Computed values

According to DFT (LDA), rock-salt CaO with 2 Mg for Ca in 16 formula units (one quasi-random cell, stress-free) (remark: not checked against measurements) has an energy relative to 0.875 rock-salt CaO + 0.125 rock-salt MgO of 78.5 meV per formula unit.